Computed values

compound & space group & theory & real part ε$_1$ of the complex permittivity for 633 nm light & imaginary part of the dielectric function at 633 nm \\
\hline
Dy$_2$RhSi$_3$ & P6$_3$/mmc, #194 & DFT (r2SCAN) & 2.7 & 23 \\
La2RhAu & R-3m & DFT (r2SCAN) & -9.6 & 21 \\
Pt2ZrAl & P63/mmc & DFT (r2SCAN) & 8.7 & 11 \\
TiV2B6 & P6/mmm & DFT (r2SCAN) & 0.35 & 18 \\
Sc$_2$Cu$_2$Zn$_3$ & C2/m, #12 & DFT (r2SCAN) & -7.4 & 16 \\
CaRhGe2 & Immm & DFT (r2SCAN) & -3.2 & 14 \\
ScNi6Zn6 & Immm & DFT (r2SCAN) & -11 & 17 \\
MgNbIrCu & F-43m, #216 & DFT (r2SCAN) & -0.76 & 32 \\
Sr$_2$MgGa & Fm-3m, #225 & DFT (r2SCAN) & -7.2 & 17 \\
Li2TiV3O8 & R-3m & r²SCAN+U & 3.0 & 0.54 \\
YRu$_2$Ga$_3$ & Cmcm, #63 & DFT (r2SCAN) & -6.4 & 17 \\
Sc$_2$PtSb & Amm2, #38 & DFT (r2SCAN) & 14 & 20 \\
Ca3Pd2Ag2 & Cmmm & DFT (r2SCAN) & -4.7 & 9.1 \\
Hf$_4$RhGa & I422, #97 & DFT (r2SCAN) & -8.5 & 17 \\
CaRhSb$_2$ & R3m, #160 & r²SCAN+rVV10 & 1.7 & 14 \\
TiV$_3$W$_4$ & Pmmm, #47 & DFT (r2SCAN) & 0.97 & 24 \\
BaMg$_2$Ag$_2$ & I4/mmm, #139 & DFT (r2SCAN) & -13 & 10 \\
VIr$_2$Zn & P4/mmm, #123 & DFT (r2SCAN) & -4.2 & 28 \\
Ba2MgCu3As4 & P-4m2 & DFT (r2SCAN) & 9.7 & 6.1 \\
CaMg$_4$Pd$_2$ & P4$_2$/mnm, #136 & DFT (r2SCAN) & -14 & 9.4 \\
Ca$_3$Pd$_7$Au$_2$ & R-3m, #166 & DFT (r2SCAN) & -8.6 & 20 \\
Sc$_5$Pd$_4$Al & P4/mmm, #123 & DFT (r2SCAN) & -4.9 & 10 \\
Sc$_2$CoPt & Fm-3m, #225 & DFT (r2SCAN) & -1.2 & 16 \\
CaAu$_8$Sn$_3$ & R3m, #160 & DFT (r2SCAN) & -8.6 & 23 \\
Ca5LaPd6 & Cmmm & DFT (r2SCAN) & -10 & 11 \\
Ag$_5$Br$_4$Cl$_2$ & C2/m, #12 & r²SCAN+rVV10 & 3.3 & 0.30 \\
Hf$_3$MnCo$_2$ & P4/mmm, #123 & DFT (r2SCAN) & 11 & 17 \\
Ba$_2$Cu$_3$As$_4$ & Ibam, #72 & DFT (r2SCAN) & 10 & 15 \\
TiNbVSn & F-43m, #216 & DFT (r2SCAN) & 13 & 20 \\
Nb$_6$GaSb & Pm-3, #200 & DFT (r2SCAN) & 1.2 & 26 \\
Mg5RhAu4 & P4/mmm & DFT (r2SCAN) & -24 & 15 \\
Pd7AlP2Te2 & I4/mmm & DFT (r2SCAN) & -12 & 28 \\